DFT-PBE gives SSbU (P4/nmm) a net magnetic moment μ of 0.90 Bohr magnetons per atom. HSE06+D3 gives BiCuS2 (P2_1/m) a net magnetic moment μ of 0.00 Bohr magnetons per atom. r2SCAN+U predicts that Na2MnOF4 (P4/m) has a net magnetic moment μ of 0.00 Bohr magnetons per atom. r2SCAN+D4 predicts that Bi2RhU2 (Pn-3m) has a net magnetic moment μ of 0.96 Bohr magnetons per atom. DFT-PBE gives GaNi2Tb (Pmma) (remark: 4f moments left out) a net magnetic moment μ of 0.00 Bohr magnetons per atom. DFT-r2SCAN gives CuLaSi2Zn4 (P4/mmm) a net magnetic moment μ of 0.00 Bohr magnetons per atom. r2SCANh predicts that CrF2 (Pbca) has a net magnetic moment μ of 1.33 Bohr magnetons per atom. DFT-r2SCAN gives Cs2HgPtF6 (Fm-3m) a net magnetic moment μ of 0.00 Bohr magnetons per atom. DFT-PBE gives GaBN2 (Pna21) a net magnetic moment μ of 0.00 Bohr magnetons per atom. DFT-PBE predicts that LiTaF6 (Fm-3m) has a net magnetic moment μ of 0.00 Bohr magnetons per atom. DFT-r2SCAN predicts that LiFeO2 (lithium iron dioxide) (Fd-3m) has a net magnetic moment μ of 0.00 Bohr magnetons per atom. DFT-r2SCAN predicts that NiP2Rb2 (Immm) (remark: the magnetic order is undecided) has a net magnetic moment μ of 0.20 Bohr magnetons per atom.